According to r²SCAN, a (01-15)-oriented surface of Fe2Co2Al in R-3m has an adsorption energy E_ads of O at the r2SCAN level of -0.876 eV.
At the r²SCAN level, LuAgSn in P-62m (slab: large) shows an adsorption energy E_ads of O at the r2SCAN level of -2.67 eV.
According to r²SCAN, a (0001)-oriented surface of TaBe3 in R-3m has an adsorption energy E_ads of O at the r2SCAN level of -2.479 eV.
According to r²SCAN, a (100)-oriented surface of γ-Nb4N3 in I4/mmm (slab: large) has an adsorption energy E_ads of O at the r2SCAN level of -1.78 eV.
At the r²SCAN level, a (102)-oriented surface of Rh2NbAl in P4/mmm shows an adsorption energy E_ads of O at the r2SCAN level of -2.15 eV, a r²SCAN adsorption energy of CO of -2.27 eV and a r2SCAN adsorption energy of O relative to that of CO of 0.115 eV.
At the r²SCAN level, YRh5 in P6/mmm (remark: −0.95 eV on another face) shows an adsorption energy E_ads of O at the r2SCAN level of -1.24 eV.
At the r²SCAN level, the (0001) surface of Au4ZnIn2Sn3 in P3m1 (slab: large) shows an adsorption energy E_ads of O at the r2SCAN level of 0.731 eV, a r²SCAN adsorption energy of OOH of 3.43 eV and a r2SCAN adsorption energy of O relative to that of OOH of -2.70 eV.
At the r²SCAN level, a (013)-oriented surface of NiIr2 in Immm (slab: large) shows an adsorption energy E_ads of O at the r2SCAN level of 0.13 eV.
According to r²SCAN, the (112) surface of Cu4O3 in I41/amd (slab: large) has an adsorption energy E_ads of O at the r2SCAN level of 1.49 eV, a r²SCAN adsorption energy of OH of -0.23 eV and a r2SCAN adsorption energy of O relative to that of OH of 1.72 eV.
At the r²SCAN level, a (10-12)-oriented surface of Mn4FeGe3 in P-31m (slab: large) shows an adsorption energy E_ads of O at the r2SCAN level of -0.68 eV.
At the r²SCAN level, the (110) surface of Fe3Ir in Fm-3m shows an adsorption energy E_ads of O at the r2SCAN level of -0.957 eV.
According to r²SCAN, a (10-10)-oriented surface of D019 Fe3Ga has an adsorption energy E_ads of O at the r2SCAN level of -0.608 eV.
According to r²SCAN, the (001) surface of FeZn in P4/nmm (slab: large) has an adsorption energy E_ads of O at the r2SCAN level of 0.01 eV.
At the r²SCAN level, a (10-14)-oriented surface of Pd3S2 in R32 shows an adsorption energy E_ads of O at the r2SCAN level of 1.79 eV, a r²SCAN adsorption energy of OOH of 4.28 eV and a r2SCAN adsorption energy of O relative to that of OOH of -2.49 eV.
According to r²SCAN, a (211)-oriented surface of SrPd4Te2 in P42/mnm has an adsorption energy E_ads of O at the r2SCAN level of 0.93 eV, a r²SCAN adsorption energy of CO of -1.59 eV and a r2SCAN adsorption energy of O relative to that of CO of 2.515 eV.
At the r²SCAN level, the (210) surface of MnFeGa in Pnma shows an adsorption energy E_ads of O at the r2SCAN level of -0.757 eV.